Computed values

r2SCAN+rVV10 gives the band of the antisymmetric C-H stretch of CH3 bonded to C (the lower in wavenumber of 2 such; one mode per cell) at the reacting site after the step O-MoCl4* + BEt3 → O-MoEtCl3* + BEt2Cl (earlier: MoCl5 binds at O-H and loses Cl as HCl) on α-cristobalite SiO2(101) with 4.9 single silanols per nm² (1.6 nm² cell) (remark: the product may have lower forms) a mean length of the stretching bonds of 1.096 Å and a Cartesian force constant between the bond's two atoms (along the bond) of 29.2 eV/Å².
GGA-PBEsol predicts that the band of the Ru-O stretch of O bonded to three Ru and Si (one mode per cell) at the reacting site after the step SiMe3(NMe2) → SiMe3* + NMe2* on Ru(0001), with a quarter layer of O in hcp hollows (2×2) (1.0 nm² cell) (remark: the product may have lower forms) has a mean length of the stretching bonds of 2.156 Å.
GGA-PBEsol predicts that the band of the Al-O stretch of OH bonded to Al, Ga and In (mixed with the Ga-O stretch of O bonded to Al, Ga and In; 2 modes per cell) at the reacting site after the step O-H* + O-AlMe2* → (O)2AlMe* + CH4 (earlier: AlMe3 monomer binds at O-H and loses Me as CH4) on amorphous InGaZnO4 surface carrying 6.9 × 10¹⁴ OH/cm² (supercell cross-section 1.2 nm²) (remark: one small patch, and a learned potential made the glass; another conformer than in r2SCAN+rVV10; the product may have lower forms) has a mean length of the stretching bonds of 1.830 Å.
GGA-PBEsol predicts that the band of the symmetric Si-H stretch of SiH3 bonded to Si (one mode per cell) at the reacting site after the step Si2H6(g) → SiH3* + SiH3* (at the two atoms of one dimer (bare Si and bare C)) on Si(001)-2×1 with adsorbed H on all spectator sites (supercell cross-section 2.4 nm²) (remark: the product may have lower forms) has a mean length of the stretching bonds of 1.502 Å.
rev-vdW-DF2 gives the band of the Hf-N stretch of N bonded to two C and Hf (mixed with the torsion of CH3 bonded to N; one mode per cell) at the reacting site after the step SiMe2(NMe2)2 → SiMe2(NMe2)* + NMe2* on bare monoclinic HfO2(-111) (1.3 nm² cell) (remark: the product may have lower forms) a mean length of the stretching bonds of 2.088 Å.